Simulation summary

Q: What does DFT (PBEsol) give for GeC<sub>3</sub> [Imm2]?
A: The formation energy from the elements is 0.66 eV atom⁻¹.

Q: What does DFT (PBEsol) give for TaGaF<sub>6</sub> [Fm-3m]?
A: The formation energy from the elements is -2.85 eV atom⁻¹.

Task: estimate the r2SCAN meta-GGA result for BaCu<sub>2</sub>SiSe<sub>2</sub>Te<sub>2</sub> [C2].
Answer: formation energy from the elements -0.72 eV atom⁻¹

Task: estimate the RPA@r2SCAN result for β-SrCN<sub>2</sub> (remark: doubtful: it includes the strain energy of another functional's geometry).
Answer: formation energy from the elements -0.88 eV atom⁻¹
As measured, SrCN2 (phase not stated) has a formation enthalpy of -0.786 eV/atom (298 K).

Q: What does r2SCAN meta-GGA give for Mo<sub>2</sub>IrRh [Pmm2]?
A: The formation energy from the elements is -0.27 eV atom⁻¹.

Task: estimate the r2SCAN meta-GGA result for Ag<sub>5</sub>Sn [R32].
Answer: formation energy from the elements 0.01 eV atom⁻¹

Task: estimate the DFT (PBEsol) result for Sm6Zn2CuAl3 [Cmmm].
Answer: formation energy from the elements -0.25 eV atom⁻¹

Q: What does DFT (PBEsol) give for Pb<sub>3</sub>ZnSTe<sub>3</sub> [R3m]?
A: The formation energy from the elements is -0.34 eV atom⁻¹.

Q: What does rev-vdW-DF2 give for GaIn<sub>2</sub>BP<sub>4</sub> [Pm] (remark: doubtful: it includes the strain energy of another functional's geometry)?
A: The formation energy from the elements is -0.13 eV atom⁻¹.

Task: estimate the WC result for ZnHfN<sub>2</sub> [I-42d] (remark: doubtful: it includes the strain energy of another functional's geometry).
Answer: formation energy from the elements -0.94 eV atom⁻¹

Task: estimate the MACE-MPA-0 (machine-learned potential) result for Lu2Cu2S2TeSe [Cm].
Answer: formation energy from the elements -1.20 eV atom⁻¹

Task: estimate the r2SCAN meta-GGA result for La2AsBi [R-3m].
Answer: formation energy from the elements -1.56 eV atom⁻¹

Q: What does GAM give for TiIr2In [Fm-3m]?
A: The formation energy from the elements is -0.44 eV atom⁻¹.

Q: What does r2SCAN meta-GGA give for Fr2LuAgI5Br [I4mm]?
A: The formation energy from the elements is -1.60 eV atom⁻¹.

Q: What does DFT-LDA give for Pd<sub>2</sub>CuIn [P4/mmm]?
A: The formation energy from the elements is -0.42 eV atom⁻¹.

Q: What does HSE06 hybrid DFT give for Cd<sub>3</sub>Zn<sub>4</sub>O<sub>7</sub> [R3m]?
A: The formation energy from the elements is -1.26 eV atom⁻¹.

Q: What does DFT-LDA give for HgBiOSe [C2]?
A: The formation energy from the elements is -0.78 eV atom⁻¹.

Q: What does HSE06 hybrid DFT give for Cs<sub>2</sub>AgRhCl<sub>6</sub> [P-3m1] (remark: doubtful: it includes the strain energy of another functional's geometry)?
A: The formation energy from the elements is -1.35 eV atom⁻¹.

Q: What does rev-vdW-DF2 give for ScRuPtSn [I-4m2]?
A: The formation energy from the elements is -0.61 eV atom⁻¹.

Task: estimate the AM05 result for Zr<sub>2</sub>InC MAX phase [P6<sub>3</sub>/mmc] (remark: doubtful: it includes the strain energy of another functional's geometry).
Answer: formation energy from the elements -0.78 eV atom⁻¹

Q: What does SCAN+rVV10 give for Y<sub>4</sub>HfZrN<sub>6</sub> [C2/m]?
A: The formation energy from the elements is -2.08 eV atom⁻¹.

Task: estimate the r2SCAN+D3(BJ) result for Bi<sub>3</sub>ScS<sub>3</sub>Te<sub>3</sub> [Pm].
Answer: formation energy from the elements -0.77 eV atom⁻¹

Q: What does AM05 give for CdZn<sub>3</sub>Se<sub>2</sub>Te<sub>2</sub> [Cm] (remark: doubtful: it includes the strain energy of another functional's geometry)?
A: The formation energy from the elements is -0.50 eV atom⁻¹.

Task: estimate the MS-PBEl result for HfSe [P6<sub>3</sub>/mmc].
Answer: formation energy from the elements -1.07 eV atom⁻¹